First-principles data

At the PBEsol level, NbPtAl₂ (space group P4/mmm) (+1.5% uniaxial strain along [001]) shows a density of states within about 0.2 eV of the Fermi level of 0.466 states/eV per atom, a mean Fermi velocity of 4.259 10⁵ m/s and a uniaxial stress, positive in tension of 0.189 GPa. At the HSE06 level, Li₂ZnSiSe₄ (space group I4̄) (on the lattice of Li2CdSiSe4) shows a lowest optical phonon at the zone centre (negative if imaginary) of 73.73 cm⁻¹. At the HISS level, Ni₃AuSn₂ (space group P3̄m1) shows a calculated band gap of 0.00 eV. At the PBEsol level, In₂SnS (space group I4̄2d) (+0.75% uniaxial strain along [110]) shows a volume of 30.6 Å³/atom.